Simulation summary

amorphous InGaZnO4 (a-InGaZnO4), Zn atom (bonded to 3 O; to 5 O without the defect; 2.45 Å from the defect) at an O vacancy (charge +2; the missing O was bonded to 1 In and 3 Zn; nearest metals Zn at 2.2 Å, In at 2.2 Å, Zn at 2.4 Å, Zn at 2.5 Å and Zn at 3.3 Å) / HSE06 on r²SCAN geometries (remark: such values missed their lab check; a learned potential made the glass) / ⁶⁷Zn C_Q 52.7 MHz